Calculated properties

DFT (PBEsol) predicts that tetragonal ordered Mg0.5Zn0.5O (space group P4/nmm) has a softest optical mode frequency at q = 0 (negative if unstable) of 123.8 cm^-1, an average κL at 300 K of 13.89 W m⁻¹ K⁻¹, a basal-plane (⊥ c) lattice thermal conductivity at T = 300 K of 15.40 W m⁻¹ K⁻¹, a κph ∥ c at 300 K of 10.87 W m⁻¹ K⁻¹ and an orientation-averaged phonon thermal conductivity at 300 K for isotopically pure material of 14.12 W m⁻¹ K⁻¹. r2SCAN meta-GGA gives Sr2K2AsPO8 (space group Amm2) a softest optical mode frequency at q = 0 (negative if unstable) of 60.25 cm^-1, an average electronic part of the relative permittivity of 2.653 and a static refractive index n(0) averaged over directions of 1.629. r2SCAN meta-GGA gives CaHf2Pt2 (space group I4/mmm) a softest optical mode frequency at q = 0 (negative if unstable) of 109.8 cm^-1. r2SCAN meta-GGA gives K3ZnF6 (space group P-1) (+3% biaxial strain in the (001) plane) a softest optical mode frequency at q = 0 (negative if unstable) of 36.02 cm^-1. r2SCAN meta-GGA gives tetragonal Pt4Sn (space group I4/m) a softest optical mode frequency at q = 0 (negative if unstable) of 83.66 cm^-1. DFT (PBEsol) predicts that tetragonal Rb2RuClBr5 (space group I4mm) has a softest optical mode frequency at q = 0 (negative if unstable) of 24.42 cm^-1. PET-OMat-S (machine-learned potential) gives Hg2SeTe (space group R3m) a softest optical mode frequency at q = 0 (negative if unstable) of 19.66 cm^-1. PET-MAD-S 1.6 (machine-learned potential) gives hexagonal Sc2SbS (space group P-6m2) a softest optical mode frequency at q = 0 (negative if unstable) of 165.3 cm^-1.